Formula & Space group & Functional & Cell length a [Å] & Unit cell dimension b [Å] & c [Å] \\
\hline
Si5C3Ge2 & Cm & DFT (PBE) & 11.17 & 3.335 & 8.600 \\